Task: estimate the harmonic transition-state theory on rev-vdW-DF2 result for the reaction Al(CH3)3F* → Al(CH3)3* + F* on Pt(111) (remark: this method missed its lab check on barriers; a bond is so stretched that an adsorbate may be little more than its pieces).
Answer: decadic logarithm of the forward rate coefficient in s⁻¹ at 200 °C -4.5, decadic logarithm of the forward rate coefficient in s⁻¹ at 300 °C -1.5 and decadic logarithm of the forward rate coefficient in s⁻¹ at 400 °C 0.6

Q: What does DFT-HSE06 give for Ir substituting for Zn (Ir$_\text{Zn}$) in magnesium zinc oxide MgZnO$_{2}$ in Pmc2$_{1}$, orthorhombic (alloy with ordered site occupancies)?
A: The nearest-neighbour distance d$_{NN}$ of Ir (neighbour: O), charge +3 is 1.84 Å, the Ir off-site displacement, q = +3 is 0.32 Å, the nearest-neighbour distance d$_{NN}$ of Ir (neighbour: O), charge +2 is 1.93 Å, the Ir off-site displacement, q = +2 is 0.35 Å, the nearest-neighbour distance d$_{NN}$ of Ir (neighbour: O), charge +1 is 2.05 Å and the Ir off-site displacement, q = +1 is 0.29 Å.

Q: What does B3LYP-D4/C-PCM give for the second transition state in the aqueous oxidation of the Ge-Si bond of Ge(SiH3)2(OH)-SiH3 (a cluster model of SiGe) by H2O2 with NH3 (3 further explicit waters, etchant at 1 mol/L, its parts already together, multistep oxidation; at this point: Ge-O forms, Ge-Si breaks and O-O breaks)?
A: The distance between the central Ge and the leaving Si is 2.683 Å, the imag. freq. (abs. value) is 177 cm⁻¹, the incipient Ge–O bond length is 2.738 Å and the angle between the forming bond and the leaving-group bond is 37 °.

Q: What does PBEsol + non-self-consistent spin-orbit coupling on rescaled r2SCAN geometries give for a freestanding 0.65-nm-thick (0001)-oriented thin film of osmium in P6$_{3}$/mmc, hexagonal (thickness: 3 atomic layers, top-side adsorbate: ordered H at 7.7 atoms/nm², temperature: 300 K, transport direction: [1$\bar{1}$00]) (remark: not checked against measurements)?
A: The Sharvin conductance per unit width is 10.8 G₀/nm, the ballistic conductance per unit cross-sectional area is 1.30 ×10¹⁵ S/m², the ballistic conductance per unit area normalised by its bulk value is 1.19, the electrical conductivity normalized to the bulk value for the same constant relaxation time is 0.926 and the ballistic conductance normalised by that of the bare film for the same transport direction is 0.892.

Task: estimate the optB88-vdW on rev-vdW-DF2 geometries result for an ordered monolayer of the carboxylic acid C7H5F9O2 (R-COOH → RCOO* + ½ H2, R = 1H,1H,2H,2H-perfluorohexyl) on unmodified NiAl (110) surface (3.46 molecules per square nanometre, with 2 in the computational cell) (remark: not checked against measurements).
Answer: monolayer formation energy per molecule from the uncoated substrate and the vapor (negative values favorable) -2.22 eV

Task: estimate the r2SCAN+rVV10 result for adsorbed Nb cluster of size n = 2 on Ag(111) (lowest-energy isomer identified, without surface reaction) (remark: this method missed its lab check).
Answer: average adatom–adatom binding energy per atom of the cluster, isolated-adatom reference (positive = attractive) 1.43 eV, adatom detachment energy (one atom, final state an isolated adatom) 2.86 eV, E$_{form}$ per atom (vs. bulk metal) 2.77 eV and cluster binding energy per atom with respect to atoms in vacuum (> 0 if bound) 3.99 eV

Q: What does RPBE//rev-vdW-DF2 give for the reaction Ir(C2H4)2(acac)* → Ir(C2H4)2* + acac* on Ir(211) precovered with 6.6 CH3 per nm² (1.82 nm² cell, acac: acetylacetonate) (remark: the barrier may be far too high, as the path may not begin at the reactant's lowest pose; DFT didn't follow the whole path; the reactant is unbound in this method, so this means little)?
A: The barrier height from the adsorbed reactant to the transition state is 3.60 eV.

Task: estimate the r2SCAN+rVV10//rev-vdW-DF2 result for the SiBr$_{2}$I$_{2}$–MoSi$_{2}$(110) adsorption system (tetragonal substrate, molybdenum/silicon surface termination) (remark: the same calculation in rev-vdW-DF2 missed its lab check on binding energies).
Answer: harmonic Gibbs free energy of adsorption at 10 Pa and 200 °C -1.47 eV, harmonic Gibbs free energy of adsorption at 10 Pa and 300 °C -1.20 eV and harmonic Gibbs free energy of adsorption at 10 Pa and 400 °C -0.93 eV